Calculated properties

Compound, Space group, Case, Method, Result
monoclinic Au4Sn2Sb, P2_1/m, -, HSE, mean density of states in a window of roughly ±0.4 eV centred on EF 0.362 states/eV per atom
orthorhombic Ta6RhPt5, Immm, "neutral antisite Pt on the Ta sublattice (PtTa) (next to 6 Pt, 2 Rh and 4 Ta), calculated in a cell of 36 atoms", HSE, mean density of states in a window of roughly ±0.4 eV centred on EF 0.450 states/eV per atom
triclinic ordered Zr3NiSi2.5Ge0.5, P1, distant pair, r2SCAN+rVV10, mean density of states in a window of roughly ±0.4 eV centred on EF 0.459 states/eV per atom
MgLuScB6, P-6m2, -, r2SCAN+SOC, mean density of states in a window of roughly ±0.4 eV centred on EF 0.217 states/eV per atom; energy relative to the composition-weighted average of MgSc2B6 and MgLu2B6 in their P6/mmm forms 3.301 meV per atom